{"formula": "Ba3Cr2ZrO9", "sg": "C2", "xc": "r²SCAN+U", "energy separation to the next valence band of the same spin [eV]": 0.03}
{"formula": "Cs3CeY2S6", "sg": "C2/m", "xc": "r²SCAN+rVV10", "energy separation to the next valence band of the same spin [eV]": 1.99, "energy separation between the spin-up and spin-down valence-band maxima [eV]": 1.97}